{"compound": "Ca2WO5", "space_group": "C2, monoclinic", "method": "DFT (PBEsol)", "mean electronic relative permittivity": 3.754, "long-wavelength refractive index (mean over directions)": 1.937}
{"compound": "Sr2SbBr", "space_group": "R-3m, rhombohedral", "method": "DFT (PBEsol)", "remark": "doubtful", "mean electronic relative permittivity": 6.991, "long-wavelength refractive index (mean over directions)": 2.644}